Simulation summary

Calculations on PbSn₂Si₂Ge₅ in No. 5 with r2SCAN (remark: doubtful: it includes the strain energy of another functional's geometry) yield a mixing energy relative to Sn₂Si₃Ge₅ and Sn₂Pb₃Ge₅ in the C2 structure of 10.58 meV per atom.